amorphous In-Zn mixed oxide with a molar In-to-Zn ratio of 1:1, O atom (bonded to 2 In and 2 Zn; 3.93 Å from the defect) at interstitial H (charge +1; as a hydroxyl; nearest metals Zn at 2.2 Å, In at 2.6 Å, In at 2.7 Å, In at 2.7 Å and In at 2.9 Å)
functional: r²SCAN
remark: not checked against measurements; a learned potential made the glass; without the cell's charged background, about 0.2 eV higher per unit of positive charge; with the core hole its sign may differ
O 1s BE shift (initial state only) vs. mean O BE of the defect-free film: 0.39 eV
O 1s binding energy shift in the initial-state approximation, relative to the same atom without the defect: 0.17 eV